At the r2SCAN meta-GGA level, In3Se4(110) in C2/m (film thickness 3.8 Å) shows an average distance from each atom to its closest neighbor of 2.651 angstrom, a slab thickness d between the centres of the outermost atoms of 2.856 angstrom and a smallest interatomic separation of 2.610 angstrom.

At the r2SCAN+D3(BJ) level, a 2D slab of ordered SnS1.5Se0.5 in Cm (1 layer thick) shows an average distance from each atom to its closest neighbor of 2.592 angstrom, a thickness between the outermost atoms of 3.075 angstrom, an a of 3.700 angstrom and a unit-cell parameter b of 6.399 angstrom.

At the r2SCAN meta-GGA level, WFr2Br6(111) in Fm-3m (film thickness 6.2 Å) shows an average distance from each atom to its closest neighbor of 2.817 angstrom, a slab thickness d between the centres of the outermost atoms of 2.959 angstrom and a smallest interatomic separation of 2.540 angstrom.

According to GGA-PBEsol, a (010)-oriented film of Mo4Nb (≈9-Å-thick layer, film plane {110} in the underlying cubic frame, outermost Mo exchanged for Re) has an average distance from each atom to its closest neighbor of 2.639 angstrom, a thickness between the outermost atoms of 6.934 angstrom and a dNN between a substituted site and the rest of the film of 2.605 angstrom.

At the GGA-PBEsol level, a (110)-oriented film of AlPt2Co3 (t_film ≈ 8 Å, surface ∥ parent {110}_tet, Cu replacing the outermost Al) shows an average distance from each atom to its closest neighbor of 2.474 angstrom, a thickness between the outermost atoms of 5.843 angstrom and a dNN between a substituted site and the rest of the film of 2.454 angstrom.

At the r2SCAN meta-GGA level, the (0001) surface of hcp Ba in P63/mmc (10.7 Å film) (remark: doubtful) shows an average distance from each atom to its closest neighbor of 4.450 angstrom and a smallest interatomic separation of 4.450 angstrom.

At the r2SCAN meta-GGA level, AgCs5Br4(110) in I4/mmm (film thickness 7.2 Å) shows an average distance from each atom to its closest neighbor of 3.602 angstrom, a slab thickness d between the centres of the outermost atoms of 3.869 angstrom and a smallest interatomic separation of 3.578 angstrom.

At the HSE06 hybrid DFT level, Cd2BeSeTe2(100) in Imm2 (film thickness 8.4 Å) shows an average distance from each atom to its closest neighbor of 2.510 angstrom, a slab thickness d between the centres of the outermost atoms of 6.920 angstrom and a smallest interatomic separation of 2.160 angstrom.

At the r2SCAN meta-GGA level, Bi2Hg(0001) in P-3m1 (film thickness 10.7 Å) shows an average distance from each atom to its closest neighbor of 2.988 angstrom, a slab thickness d between the centres of the outermost atoms of 8.068 angstrom and a smallest interatomic separation of 2.926 angstrom.

At the r2SCAN meta-GGA level, Ag2RhMg3(101) in P4/mmm (film thickness 9.1 Å) shows an average distance from each atom to its closest neighbor of 2.722 angstrom, a slab thickness d between the centres of the outermost atoms of 8.231 angstrom and a smallest interatomic separation of 2.559 angstrom.

According to r2SCAN+D3(BJ), a 2D slab of ordered ZrSe0.5Te1.5 in P-3m1 (3 ML) has an average distance from each atom to its closest neighbor of 2.815 angstrom, a thickness between the outermost atoms of 17.01 angstrom and an average interlayer distance d of 6.692 angstrom.

At the r2SCAN meta-GGA level, the (110) surface of BaIrIn2 in Cmcm (12.3 Å film) shows an average distance from each atom to its closest neighbor of 2.826 angstrom, a slab thickness d between the centres of the outermost atoms of 11.02 angstrom and a smallest interatomic separation of 2.654 angstrom.

At the r2SCAN meta-GGA level, Al8Ir2V(001) in Immm (film thickness 16.6 Å) shows an average distance from each atom to its closest neighbor of 2.553 angstrom, a slab thickness d between the centres of the outermost atoms of 15.14 angstrom and a smallest interatomic separation of 2.455 angstrom.

According to r2SCAN meta-GGA, NiIrCr(010) in P21/m (film thickness 6.2 Å) has an average distance from each atom to its closest neighbor of 2.476 angstrom, a slab thickness d between the centres of the outermost atoms of 4.123 angstrom and a smallest interatomic separation of 2.440 angstrom.

According to r2SCAN meta-GGA, the (110) surface of VCr in Imma (5.8 Å film) has an average distance from each atom to its closest neighbor of 2.361 angstrom, a slab thickness d between the centres of the outermost atoms of 4.487 angstrom and a smallest interatomic separation of 2.329 angstrom.

According to r2SCAN meta-GGA, PtPS(001) in P213 (film thickness 8.7 Å) has an average distance from each atom to its closest neighbor of 2.224 angstrom, a slab thickness d between the centres of the outermost atoms of 7.165 angstrom and a smallest interatomic separation of 2.110 angstrom.

According to HSE06 hybrid DFT, ordered PbS0.75Se0.25(010) in Pmmn (film thickness 9.0 Å) has an average distance from each atom to its closest neighbor of 2.848 angstrom, a slab thickness d between the centres of the outermost atoms of 6.028 angstrom and a smallest interatomic separation of 2.794 angstrom.

At the HSE06 hybrid DFT level, zinc-blende BeO(110) (film thickness 13.4 Å) shows an average distance from each atom to its closest neighbor of 1.607 angstrom, a slab thickness d between the centres of the outermost atoms of 12.01 angstrom and a smallest interatomic separation of 1.523 angstrom.

According to HSE06 hybrid DFT, InHg2CsSe4(001) in I222 (film thickness 13.8 Å) has an average distance from each atom to its closest neighbor of 2.644 angstrom, a slab thickness d between the centres of the outermost atoms of 12.88 angstrom and a smallest interatomic separation of 2.454 angstrom.

According to r2SCAN meta-GGA, Cu3Co2Zr3(10-10) in P-62m (film thickness 5.7 Å) has an average distance from each atom to its closest neighbor of 2.510 angstrom, a slab thickness d between the centres of the outermost atoms of 4.271 angstrom and a smallest interatomic separation of 2.476 angstrom.

At the r2SCAN meta-GGA level, Cu4Pt2Co(010) in Immm (film thickness 9.0 Å) shows an average distance from each atom to its closest neighbor of 2.518 angstrom, a slab thickness d between the centres of the outermost atoms of 7.290 angstrom and a smallest interatomic separation of 2.436 angstrom.

According to r2SCAN meta-GGA, Ga4Ni3Sr3(11-20) in R3m (film thickness 10.3 Å) has an average distance from each atom to its closest neighbor of 2.569 angstrom, a slab thickness d between the centres of the outermost atoms of 9.388 angstrom and a smallest interatomic separation of 2.293 angstrom.

At the HSE06 hybrid DFT level, BeK2Rb2As2(11-20) in R-3m (film thickness 11.4 Å) shows an average distance from each atom to its closest neighbor of 2.781 angstrom, a slab thickness d between the centres of the outermost atoms of 8.883 angstrom and a smallest interatomic separation of 2.074 angstrom.

According to r2SCAN meta-GGA, Co5Hf4Y(101) in P4/mmm (film thickness 9.2 Å) has an average distance from each atom to its closest neighbor of 2.625 angstrom, a slab thickness d between the centres of the outermost atoms of 8.616 angstrom and a smallest interatomic separation of 2.482 angstrom.